TiV₂C (Cmcm, orthorhombic), dilute limit of Ne doping
functional: DFT-r2SCAN
enthalpy of solution of Ne substituting for C: 6.52 eV
C-site substitutional solution enthalpy of Ne at solute saturation: 6.52 eV
volume change per Ne atom substituting for C: 9.2 Å^3